DFT results

YGaF6 [Fm-3m, #225], neutral missing Y atom, supercell size: 32 atoms, reference: pure elements
functional: r²SCAN+rVV10
formation energy E_f: 22.19 eV

Ba2ScPd4Sn3 [P-4m2], neutral Sn vacancy (4-fold site), 30-atom cell, from the pure elements
functional: optB88-vdW
remark: doubtful: it includes the strain energy of another functional's geometry
formation energy E_f: 2.59 eV

Cd3Zn4Te7 [P1, #1], neutral missing Te atom (site 2 of 7), supercell size: 42 atoms, reference: pure elements
functional: rev-vdW-DF2
remark: doubtful: it includes the strain energy of another functional's geometry
formation energy E_f: 2.32 eV

Rb2AgAsS4 [P-1, #2], neutral missing Rb atom (8-fold site), supercell size: 32 atoms, reference: pure elements
functional: r²SCAN-L
remark: doubtful: it includes the strain energy of another functional's geometry
formation energy E_f: 3.61 eV

ZrTi3Au4 [P4mm, #99], neutral missing Zr atom, supercell size: 32 atoms, reference: pure elements
functional: PBEsol
formation energy E_f: 3.05 eV

SnGe2Si9 [Cm, #8], neutral F in an interstitial position, supercell size: 36 atoms, reference: pure elements
functional: SevenNet-l3i5 (machine-learned potential)
formation energy E_f: -1.65 eV

Cd6SeTe5 [P1, #1], neutral missing Te atom (site 4 of 5), supercell size: 24 atoms, reference: pure elements
functional: r2SCAN
formation energy E_f: 2.74 eV

U4Re7Si6 [Im-3m], neutral U vacancy, 34-atom cell, from the pure elements
functional: BEEF-vdW
remark: doubtful: it includes the strain energy of another functional's geometry
formation energy E_f: 4.16 eV

Sc4SiAsS2 [P2/m, #10], neutral missing As atom, supercell size: 32 atoms, reference: pure elements
functional: HSE06
remark: doubtful: it includes the strain energy of another functional's geometry
formation energy E_f: 3.64 eV

Ti5As3 [P63/mcm], neutral Ti vacancy (5-fold site), 32-atom cell, Ti-rich
functional: r2SCAN
formation energy E_f: 1.33 eV

Sr2Bi2O2Te3 [C2/m, #12], neutral missing O atom, supercell size: 27 atoms, reference: pure elements
functional: r²SCAN+D3(BJ)
formation energy E_f: 3.86 eV

TaNb2WS8 [Imm2], neutral Ta-on-Nb antisite, 24-atom cell, from the pure elements
functional: LDA
remark: doubtful: it includes the strain energy of another functional's geometry
formation energy E_f: 0.04 eV